TiN/Al₀.₆₇Sc₀.₃₃N/TiN stack in short circuit ((0001)-oriented wurtzite film, Ti-terminated (111) electrodes), 8 cation planes thick, ordered alloy with zigzag chains of the rarer cation, rock-salt TiN strained to fit the film, abrupt single-domain model, polarized from bottom to top, with one added H atom in the top electrode, one per 55 Å², neutral cell, planes counted from the interface that the polarization points away from; r2SCAN+rVV10 (remark: not checked against measurements; the electrode is strained by up to 5.6%); layer-resolved defect-induced band shift vs. E_F (cation layer 1) 0.00 eV; layer-resolved defect-induced band shift vs. E_F (cation layer 2) 0.00 eV; layer-resolved defect-induced band shift vs. E_F (cation layer 3) 0.00 eV; layer-resolved defect-induced band shift vs. E_F (cation layer 4) -0.01 eV; layer-resolved defect-induced band shift vs. E_F (cation layer 5) -0.02 eV; layer-resolved defect-induced band shift vs. E_F (cation layer 6) -0.02 eV
a shorted capacitor of polar (Pca21) HfO2 (001) between RhAl(110) electrodes, 8 cation planes thick, CsCl-type RhAl strained to fit the film, abrupt single-domain model, polarization counted from cubic fluorite, polarized from bottom to top, with one O moved from the film's outermost layer into the electrode at the top interface, one per 79 Å², neutral cell, planes counted from the interface that the polarization points away from; r2SCAN+rVV10 (remark: not checked against measurements; an electrode reconstructed); layer-resolved defect-induced band shift vs. E_F (cation layer 1) -0.03 eV; layer-resolved defect-induced band shift vs. E_F (cation layer 2) -0.06 eV; layer-resolved defect-induced band shift vs. E_F (cation layer 3) -0.09 eV; layer-resolved defect-induced band shift vs. E_F (cation layer 4) -0.12 eV; layer-resolved defect-induced band shift vs. E_F (cation layer 5) -0.15 eV; layer-resolved defect-induced band shift vs. E_F (cation layer 6) -0.17 eV